Calculated properties

Calculations on Cs₃Y₂NpS₆ in C2/m with r2SCAN+rVV10 yield an average volume per atom of 29.2 A^3/atom.